tetragonal CrTiSbO6 in P42nm
functional: r2SCAN+U
largest site-resolved magnetic moment: 2.43 μB
saturation magnetic polarisation Js: 0.00 T
lowest energy among non-FM spin configurations, referenced to FM: -3 meV per magnetic atom